First-principles data

1. monoclinic Mg3Te7Zn4 (space group Cm, monoclinic): r2SCAN calculated E_gap 2.20 eV
2. orthorhombic NbS4Se4W3 (space group Imm2, orthorhombic): r2SCAN+SOC calculated E_gap 0.00 eV
3. triclinic C5H7N11O6 (space group P-1, triclinic), P = 2 GPa: DD-r2SCANH calculated E_gap 4.23 eV
4. triclinic O6PdPtSe2 (space group P-1, triclinic), under uniaxial strain of -1% in the [001] direction: B1WC calculated E_gap 2.40 eV
5. rhombohedral Co4NiSi9W (space group R3m, rhombohedral), uniaxial strain ∥ [1-100]: -3.6%, transverse dimensions constant: HISS calculated E_gap 0.00 eV
6. cubic C4H12Br4FeAs (space group F-43m, cubic), [001]–[110] shear strain: +1.5%: r2SCAN+rVV10 calculated E_gap 1.91 eV
7. tetragonal AgBaHfNaS4 (space group P-42c, tetragonal): optB88-vdW calculated E_gap 1.69 eV
8. HgN3 (space group P21/c): revM06 calculated E_gap 4.70 eV
9. tetragonal FeIn3Ir4 (space group P4/mmm, tetragonal), (001)-plane biaxial strain: -1.2%: HSE06 calculated E_gap 0.00 eV
10. triclinic C10H2F4O2S (space group P-1, triclinic), P = 1 GPa: GW (G0W0@r2SCAN) calculated E_gap 5.45 eV
11. orthorhombic Cd2MgO5Zn2 (space group F222, orthorhombic): HSE06 calculated E_gap 1.93 eV
12. rhombohedral CdF6Ir (space group R-3, rhombohedral): PBEsol calculated E_gap 0.00 eV